Ta3Pt (space group #223) | RPA@r²SCAN | formation enthalpy -0.4 eV per atom
SrAg2Te2 (space group #164) | LDA | lowest zone-centre optic mode frequency (negative when imaginary) 31.77 1/cm
BaPb2I6 (space group #166) | rVV10 | elastic stiffness constant C33 20.19 GPa | elastic stiffness constant C44 8.17 GPa | Poisson's ratio (Voigt–Reuss–Hill average) 0.319
Hf2TaSe4Te2 (space group #12) | rVV10 | formation enthalpy -0.9 eV per atom